Computed values

Within DFT (r2SCAN), Sc2PtSn2 (space group C2/m) is found to have a C46 of 1.9 GPa. Within r2SCAN+rVV10, OsC3O3I2 (space group C2/m) is found to have a C44 of 3.3 GPa, a C55 of 9.2 GPa, a C66 of 6.8 GPa, a C15 of 0.1 GPa, a C25 of -0.2 GPa and a C35 of -1.2 GPa. CdZn3O4 (space group Pmn21) was studied in DFT (r2SCAN), where its C44 equals 31.0 GPa, its C55 equals 31.6 GPa and its C66 equals 31.1 GPa. Ba5Ca (space group C2/m) was studied in DFT (r2SCAN), where its C46 equals -0.1 GPa. Within r2SCAN+rVV10, orthorhombic cesium lead bromide is found to have a C11 of 32.1 GPa, a C12 of 13.8 GPa, a C13 of 18.9 GPa, a C22 of 40.8 GPa, a C23 of 14.6 GPa and a C33 of 18.6 GPa. MoRh2Pt2 (space group C2/m) was studied in DFT (r2SCAN), where its C11 equals 451 GPa, its C12 equals 221 GPa, its C13 equals 183 GPa, its C22 equals 421 GPa, its C23 equals 224 GPa and its C33 equals 437 GPa. RbCuFe(PO4)2 (space group P21/c) was studied in r2SCAN+U, where its C46 equals -0.5 GPa. Within DFT (r2SCAN), Zr2CN (space group R-3m) is found to have a C11 of 488 GPa, a C12 of 122 GPa, a C13 of 136 GPa, a C33 of 464 GPa, a C44 of 186 GPa and a C14 of 11.9 GPa. Pd7Cu2 (space group C2/m) was studied in DFT (r2SCAN), where its C44 equals 84.3 GPa, its C55 equals 78.3 GPa, its C66 equals 84.0 GPa, its C15 equals -1.4 GPa, its C25 equals 3.6 GPa and its C35 equals 0.6 GPa. V4GaSiC2 (space group P-6m2) was studied in DFT (r2SCAN), where its C11 equals 341 GPa, its C12 equals 98.9 GPa, its C13 equals 152 GPa, its C33 equals 341 GPa and its C44 equals 174 GPa. FeCoB (space group Pmma) was studied in DFT (r2SCAN), where its C44 equals 206 GPa, its C55 equals 144 GPa and its C66 equals 192 GPa. Sr5Ca3Mn5Ti3O24 (space group P1) was studied in r2SCAN+U, where its C11 equals 298 GPa, its C12 equals 128 GPa, its C13 equals 152 GPa, its C22 equals 311 GPa, its C23 equals 112 GPa and its C33 equals 286 GPa. Y3FeO6 (space group Cmc21) was studied in r2SCAN+U, where its C44 equals 55.5 GPa, its C55 equals 51.4 GPa and its C66 equals 49.3 GPa. Sc4Mg3Al (space group P4/mmm) was studied in DFT (r2SCAN), where its C11 equals 78.6 GPa, its C12 equals 43.8 GPa, its C13 equals 51.5 GPa, its C33 equals 64.2 GPa, its C44 equals 69.4 GPa and its C66 equals 57.2 GPa. Cu3(P2O7)2 (space group P-1) was studied in DFT (r2SCAN), where its C11 equals 135 GPa, its C12 equals 15.2 GPa, its C13 equals 32.8 GPa, its C22 equals 106 GPa, its C23 equals 23.1 GPa and its C33 equals 67.3 GPa. Ti4IrCu (space group P4/mmm) was studied in DFT (r2SCAN), where its C11 equals 280 GPa, its C12 equals 94.9 GPa, its C13 equals 124 GPa, its C33 equals 191 GPa, its C44 equals 100 GPa and its C66 equals 68.5 GPa. Within DFT (r2SCAN), RhPt2Bi4 (space group C2/m) is found to have a C11 of 141 GPa, a C12 of 65.0 GPa, a C13 of 50.6 GPa, a C22 of 139 GPa, a C23 of 79.0 GPa and a C33 of 130 GPa. Within DFT (r2SCAN), VRhSn (space group F-43m) is found to have a C11 of 231 GPa, a C12 of 128 GPa and a C44 of 50.7 GPa. Sr2FeO3Br (space group P4/nmm) was studied in r2SCAN+U+rVV10, where its C11 equals 149 GPa, its C12 equals 76.1 GPa, its C13 equals 31.2 GPa, its C33 equals 47.7 GPa, its C44 equals 37.0 GPa and its C66 equals 78.7 GPa. Within DFT (r2SCAN), Co2NiRh (space group I-4m2) is found to have a C11 of 286 GPa, a C12 of 189 GPa, a C13 of 183 GPa, a C33 of 300 GPa, a C44 of 146 GPa and a C66 of 125 GPa. CsNb4Cl11 (space group Pmma) was studied in DFT (r2SCAN), where its C11 equals 78.0 GPa, its C12 equals 21.3 GPa, its C13 equals 11.5 GPa, its C22 equals 76.9 GPa, its C23 equals 7.1 GPa and its C33 equals 18.1 GPa. Fe4Ni3Pt4 (space group Immm) was studied in DFT (r2SCAN), where its C44 equals 98.6 GPa, its C55 equals 64.1 GPa and its C66 equals 123 GPa. YBiTe3 (space group P21/m) was studied in r2SCAN+rVV10, where its C46 equals 4.6 GPa. Within r2SCAN+U, Sr4FeMoO8 (space group C2/m) is found to have a C44 of 66.3 GPa, a C55 of 86.4 GPa, a C66 of 66.5 GPa, a C15 of 3.1 GPa, a C25 of -3.0 GPa and a C35 of 3.8 GPa.